DFT results

Calculations on calcite calcium carbonate (R3̄c, rhombohedral) (at 16 GPa) with DFT (PBEsol) yield a minimum optical phonon frequency ω_min at the Γ point (imaginary modes negative) of -104.0 cm^-1.
With DFT (r2SCAN), we obtain for Zn₂Sr₃BaAs₂Sb₂ (Pm, monoclinic) an average volume per atom of 32.2 A^3/atom.
With DFT (PBEsol), we obtain for Ga₂Cu₆N (Fm3̄m, cubic) (remark: doubtful) a DOS within ~0.2 eV of E_F of 0.399 states/eV per atom.
With DFT (LDA), we obtain for FeMn (Pmmn, orthorhombic) an average volume per atom of 9.8 A^3/atom.
With hybrid DFT (HSE06), we obtain for ordered Ta₀.₅Nb₀.₅ (Cmme, orthorhombic) an average volume per atom of 18.0 A^3/atom.
Calculations on Cu₃Al (P4/mmm, tetragonal) with TM yield an average volume per atom of 11.9 A^3/atom.
With MS1, we obtain for MoTa₃Hf₂C₆ (P3̄m1, trigonal) a DOS within ~0.4 eV of E_F of 0.316 states/eV per atom.
Calculations on GaZnBa₂ (P4/mmm, tetragonal) with hybrid DFT (HSE06) yield a formation energy per atom of -0.23 eV atom⁻¹.
With PET-OMat-S (machine-learned potential), we obtain for AlGaAsSb (P3m1, trigonal) (under biaxial strain of -3.6% in the (0001) plane, other dimensions fixed) an E_strained − E_unstrained of 32.23 meV per atom and a mean biaxial stress (tension positive) of -5.808 GPa.
With DFT (PBEsol), we obtain for WLu₂O₆ (I4̄2m, tetragonal) a minimum optical phonon frequency ω_min at the Γ point (imaginary modes negative) of 66.30 cm^-1.
Calculations on BiMg₂Ag₃O₆ (C2/m, monoclinic) with HISS+SOC yield an average volume per atom of 13.4 A^3/atom.
Calculations on TaNiCu2 (P4mm) with DFT (PBEsol) (remark: without LO-TO splitting) yield a highest-frequency Γ mode without LO–TO splitting of 255 cm^-1.